Computed values

Formula  Symmetry  Case  Theory  Remark  Result
reaction MoH2(EtCp)2* + H* → MoH(EtCp)2* + H2* on Mo(110)  -  -  optB88-vdW//rev-vdW-DF2  this method puts whole depositions too far uphill  Δ$_{r}$E for separately adsorbed species 0.76 eV
Al(C2H5)(EtCp) adsorbed on Al/Co-terminated CoAl(110)  -  -  rev-vdW-DF2  the program warned about an electronic state  shortest Al–Co bond length between adsorbate and surface 2.43 Å; shortest bond from adsorbate Al to surface Al 2.54 Å; shortest C–Co bond length between adsorbate and surface 2.07 Å; shortest C–Al bond length between adsorbate and surface 2.22 Å; longest intra-adsorbate Al-C bond length 2.25 Å; d$_{max}$(C-C) within the adsorbate 1.54 Å
bare RuAl (110) substrate  -  surface Al atom (bonded to 6 Ru and 4 Al, and to Ru of the adsorbate; level with the adsorbate-free surface's top heavy atom; one of 2 alike) beside intact adsorbed (2,4-dimethylpentadienyl)(ethylcyclopentadienyl)ruthenium, at a coverage of 1.00/nm²  r²SCAN+rVV10  partly dissociated, with a bond stretched by over 18%  minimum Al–Ru bond length 2.51 Å; longest Al–Ru bond length 2.66 Å; shortest Al–Al bond 2.90 Å; Al-Al bond length (max) 2.96 Å; substrate–adsorbate bond distance d(Al–Ru) 2.57 Å
Zr-doped antipolar orthorhombic Pbca HfO$_{2}$ with 75% of the cation sites occupied by Zr  -  σ = 0, single SQS configuration, Zr$_{24}$Hf$_{8}$O$_{64}$  DFT-LDA  not checked against measurements  total energy difference with respect to the polar Pca2_1 polymorph -14.5 meV per formula unit
Si  -  O$_{\mathrm{i}}$–F$_{\mathrm{i}}$ center, charge 0, spin 1/2, about Cs symmetry, nucleus: Si with 3 Si at 2.31 to 2.33 Å and 1 F at 2.40 Å, with the most spin  PBEsol on HSE06 geometries  this charge is never the stable one  atomic spin population (Voronoi partitioning) 0.260 electrons
gaseous InMe3(NH3)  -  name: amminetrimethylindium  CCSD(T)//ωB97X-D3(BJ)  not checked against measurements; the ion is at best metastable; a dipole-bound anion wouldn't show in this basis  adiabatic EA (anion relaxes to weakly associated fragments) -0.17 eV
the gas-phase reaction [GaI]2 → 2 GaI  -  -  a collision-limit estimate on ωB97M(2)//PBE0-D3(BJ)  not checked against measurements  upper bound on log10(k∞/s⁻¹) at 200 °C 8.9; upper bound on log10(k∞/s⁻¹) at 300 °C 10.2; upper bound on log10(k∞/s⁻¹) at 400 °C 11.1
non-crystalline In-Ga oxide of metal composition In:Ga = 1:5  -  O atom (bonded to 3 Ga at 1.88 to 1.89 Å), non-defective cell, melt-quench realization 1  HSE06 on r²SCAN geometries  such values missed their lab check; a learned potential made the glass  ¹⁷O NMR quadrupolar coupling parameter C_Q 5.73 MHz
step Si$_{3}$H$_{8}$* + Br* → SiH$_{3}$SiH$_{2}$SiH$_{2}$* + HBr* on TaSi$_{2}$(10$\bar{1}$2) with Si termination  -  -  harmonic transition-state theory on rev-vdW-DF2  this method missed its lab check on barriers  log₁₀(k$_{1}$/s⁻¹), forward step, per site with θ = 1 for each adsorbed reactant, T = 200 °C -1.2; log₁₀(k$_{1}$/s⁻¹), forward step, per site with θ = 1 for each adsorbed reactant, T = 300 °C 1.5; log₁₀(k$_{1}$/s⁻¹), forward step, per site with θ = 1 for each adsorbed reactant, T = 400 °C 3.4; 300 °C reverse rate constant per site at unit coverages, log10(k/s⁻¹) 6.0
the reaction Rh(EtCp)(chd)(g) + 69/2 H2O2(g) → Rh(s) + 13 CO2(g) + 43 H2O(g)  -  chd: 1,3-cyclohexadiene  ωB97M(2) with measured sublimation enthalpies  the same calculation in ωB97M-V missed its lab check  ΔH$_{r}$ at 298 K -114.07 eV
singly coordinated O with a dangling bond, bonded to one Si, near the SiO$_{2}$/Si(001) interface, interface model 2  -  3.4 Å into the amorphous SiO2 from interface 2, total charge 0, reaction: O-H + H′2 → O-H′ + HH′  HISS  one path at one site in one model; the same calculation in HSE06 missed its lab check  E$_{TS}$ − E$_{IS}$ 2.80 eV; backward barrier 2.82 eV; ΔE = E$_{final}$ − E$_{initial}$ -0.02 eV
non-crystalline In-Zn oxide of metal composition In:Zn = 1:1  -  Zn atom (bonded to 4 O; 3.95 Å from the defect) at interstitial H (charge -1; as a hydroxyl; nearest metals Zn at 2.5 Å, Zn at 2.6 Å, Zn at 2.7 Å, In at 2.8 Å and Zn at 3.0 Å)  HSE06 on r²SCAN geometries  such values missed their lab check; a learned potential made the glass; it may ionize in a larger cell; metals trap two of the electrons, and in HSE06 such forms are almost never as stable as charge +1; includes a lasting rearrangement of the glass  electric quadrupole interaction constant C_Q(⁶⁷Zn) -27.4 MHz
bixbyite In$_{2}$O$_{3}$  -  Ta$_{\mathrm{In}}$, In site with C2 symmetry, charge state +2, free-carrier scattering neglected, defect concentration 1 × 10²⁰ cm⁻³, at 300 K, within the RTA  PBEsol (partly with r²SCAN force constants) + T-matrix and Boltzmann transport  the same calculation in r2SCAN missed its lab check on dopants that give free carriers; the defect's scattering is probably a little low  upper cutoff frequency for 50% of the cumulative phonon thermal conductivity 1.4 THz; mean free path below which phonons carry 50% of the heat 130 nm
ordered Hf$_{0.5}$Zr$_{0.5}$O$_{2}$  Pc  Va$_{\mathrm{O}}$–Al$_{\mathrm{Zr}}$ center, atomically ordered alloy, global-minimum geometry for each charge state q  HSE06 hybrid DFT  not checked against measurements  defect relaxation volume in charge state +1 at E$_{F}$ = E$_{VBM}$ -0.2 Å3; relaxation volume for q = +1, E$_{F}$ at the CBM 1.5 Å3; gradient of formation energy against tensile biaxial strain, (001) plane, charge +1, p-type limit (E$_{F}$ at VBM) 22 meV/%; linear coefficient of E$_{f}$(ε) for uniaxial stress in the [100] direction, ε > 0 in tension, charge state +1, ε$_{F}$ at the VBM -23 meV/%
surface reaction SiH$_{3}$N(C(CH$_{3}$)(NCH(CH$_{3}$)$_{2}$))(CH(CH$_{3}$)$_{2}$)(ads) → iPr-amd(ads) + SiH$_{3}$(ads) on the Co/Si termination of CoSi(100)  -  iPr-amd: N,N'-diisopropylacetamidinate  optB88-vdW//rev-vdW-DF2  not checked against measurements  Δ$_{r}$E for separately adsorbed species -0.43 eV
GaAl7N8  Cm  Co on Al's site, an ordered alloy, on the 2a site with 4 N neighbours at a mean 1.90 Å  HSE06 hybrid DFT  -  nearest-neighbour Co–N distance, charge state +1 1.88 Å; magnitude of the Co displacement from its lattice site for defect charge +1 0.00 Å; nearest-neighbour Co–N distance, charge state 0 1.93 Å; magnitude of the Co displacement from its lattice site for defect charge 0 0.01 Å; nearest-neighbour Co–N distance, charge state -1 2.01 Å; magnitude of the Co displacement from its lattice site for defect charge -1 0.02 Å